Calculated properties

We ran r2SCAN meta-GGA on the (001) surface plane of Fe₄Pd₄Ni [I4/mmm, tetragonal] (3.6 Å thick layer) (remark: doubtful) and found that its mean density of states in a window of roughly ±0.2 eV centred on EF is 0.815 states/eV per atom and its spin polarisation near the Fermi level is -59.53 %.

When Al(Sn) (site 2 of 2) in ScRu₄Sn₃ [I4/mmm, tetragonal] (site fraction 1/12) is calculated with r2SCAN meta-GGA, the substitution energy E_sub is -1.03 eV.